First-principles data

ordered Ta0.5Nb0.5Al3 (No. 12), (010) surface plane, thickness t = 3.9 Å / r2SCAN / density of states N(E) averaged over approximately E_F ± 0.2 eV: 0.793 states/eV per atom
BaLaBiCl8 (barium lanthanum bismuth chloride) (No. 5) / PBEsol / average volume per atom: 25.7 Å^3/atom